Calculated properties

B2GP-PLYP-D3(BJ)//ωB97X-D3(BJ) run on gaseous ZrEtCl, name: chloro(ethyl)zirconium (remark: not checked against measurements; a ground state's spin is unsure; spin-contaminated) finished: E(neutral) − E(anion) with both at the neutral equilibrium geometry = 0.60 eV, adiabatic electron affinity = 0.77 eV
r2SCAN-D4//ωB97X-D3(BJ) run on gaseous Re(O)Me, name: methyloxorhenium (remark: not checked against measurements) finished: E(neutral) − E(anion) with both at the neutral equilibrium geometry = 1.09 eV
CCSD(T)//ωB97X-D3(BJ) run on gaseous TiOI2, name: diiodooxotitanium (remark: not checked against measurements; probably a little low, as the bonds to iodine come out too short) finished: E(neutral) − E(anion) with both at the neutral equilibrium geometry = 2.35 eV, vertical detachment energy of the anion = 2.77 eV
r2SCAN-D4//ωB97X-D3(BJ) run on gaseous SnHI, name: hydridoiodotin (remark: not checked against measurements; probably a little low, as the bonds to iodine come out too short) finished: E(neutral) − E(anion) with both at the neutral equilibrium geometry = 1.49 eV, vertical detachment energy of the anion = 1.69 eV
B2GP-PLYP-D3(BJ)//ωB97X-D3(BJ) run on gaseous Ti(OMe)2, name: dimethoxotitanium (remark: not checked against measurements; spin-contaminated) finished: E(neutral) − E(anion) with both at the neutral equilibrium geometry = 0.32 eV, adiabatic electron affinity = 0.39 eV, vertical detachment energy of the anion = 0.39 eV
ωB97M-V//ωB97X-D3(BJ) run on gaseous Ru(PMe3), name: (trimethylphosphine)ruthenium (remark: not checked against measurements; spin-contaminated) finished: E(neutral) − E(anion) with both at the neutral equilibrium geometry = 0.14 eV, vertical detachment energy of the anion = 0.29 eV
ωB97M-V//ωB97X-D3(BJ) run on gaseous Co(C2Me2)(CO)(NO), name: (2-butyne)(carbonyl)(nitrosyl)cobalt (remark: not checked against measurements; the double hybrid and the other functionals disagree; spin-contaminated) finished: E(neutral) − E(anion) with both at the neutral equilibrium geometry = 0.30 eV, adiabatic electron affinity = 0.57 eV
B2GP-PLYP-D3(BJ)//ωB97X-D3(BJ) run on gaseous MoO2FCl, name: chlorofluorodioxomolybdenum (remark: not checked against measurements) finished: E(neutral) − E(anion) with both at the neutral equilibrium geometry = 1.21 eV, adiabatic electron affinity = 2.12 eV, vertical detachment energy of the anion = 2.58 eV
PBE0-D3(BJ)//ωB97X-D3(BJ) run on gaseous SiClBr, name: bromochlorosilylene (remark: not checked against measurements) finished: E(neutral) − E(anion) with both at the neutral equilibrium geometry = 1.16 eV, adiabatic electron affinity = 1.43 eV, vertical detachment energy of the anion = 1.64 eV
B2GP-PLYP-D3(BJ)//ωB97X-D3(BJ) run on gaseous Nb(NH2)2, name: diamidoniobium (remark: not checked against measurements; spin-contaminated) finished: E(neutral) − E(anion) with both at the neutral equilibrium geometry = 0.23 eV, adiabatic electron affinity = 0.34 eV, vertical detachment energy of the anion = 0.32 eV
CCSD(T)//ωB97X-D3(BJ) run on gaseous CrO2(OH), name: hydroxodioxochromium (remark: not checked against measurements; spin-contaminated) finished: E(neutral) − E(anion) with both at the neutral equilibrium geometry = 1.99 eV, adiabatic electron affinity = 2.53 eV, vertical detachment energy of the anion = 3.23 eV
B2GP-PLYP-D3(BJ)//ωB97X-D3(BJ) run on gaseous MoO2Cl(OiPr), name: chloro(isopropoxo)dioxomolybdenum (remark: not checked against measurements) finished: E(neutral) − E(anion) with both at the neutral equilibrium geometry = 0.55 eV, adiabatic electron affinity = 1.61 eV, vertical detachment energy of the anion = 2.15 eV
r2SCAN-D4//ωB97X-D3(BJ) run on gaseous RuOI, name: iodooxoruthenium (remark: not checked against measurements; a ground state's spin is unsure; probably a little low, as the bonds to iodine come out too short) finished: E(neutral) − E(anion) with both at the neutral equilibrium geometry = 1.99 eV
CCSD(T)//ωB97X-D3(BJ) run on gaseous MoO2I, name: iododioxomolybdenum (remark: not checked against measurements; probably a little low, as the bonds to iodine come out too short) finished: E(neutral) − E(anion) with both at the neutral equilibrium geometry = 2.12 eV, vertical detachment energy of the anion = 2.75 eV
ωB97M-V//ωB97X-D3(BJ) run on gaseous TiHCl, name: chlorohydridotitanium (remark: not checked against measurements; spin-contaminated) finished: E(neutral) − E(anion) with both at the neutral equilibrium geometry = 0.83 eV
PBE0-D3(BJ)//ωB97X-D3(BJ) run on gaseous NiI, name: nickel monoiodide (remark: not checked against measurements; probably a little low, as the bonds to iodine come out too short) finished: E(neutral) − E(anion) with both at the neutral equilibrium geometry = 1.36 eV